First-principles data

We ran DD-PBE0 on HSE06 geometries on a Si–vacancy defect pair (Si(B)–V(N)) in c-boron nitride (charge +1, spin 1/2, about Cs symmetry, nucleus: B with 4 N at 1.54 to 1.57 Å, 2.54 Å from the atom with the most spin, mean of 2 alike) and found that its a_iso(¹¹B) is 5.42 MHz, its dipolar hyperfine coupling T of ¹¹B (A∥ = a_iso + 2T) is 0.87 MHz, its CQ(¹¹B) is -0.27 MHz and its Voronoi spin population of the atom is 0.005 electrons.

We ran DD-PBE0 on HSE06 geometries on a B–Sc defect pair (B(Ga)–Sc(Ga)) in GaN (gallium(III) nitride) (charge +1, spin 1/2, about Cs symmetry, nucleus: B with 3 N at 1.49 to 1.53 Å, part of the defect, 2.82 Å from the atom with the most spin) and found that its a_iso(¹¹B) is -0.11 MHz, its dipolar hyperfine coupling T of ¹¹B (A∥ = a_iso + 2T) is 0.61 MHz, its CQ(¹¹B) is 3.53 MHz and its Voronoi spin population of the atom is -0.001 electrons.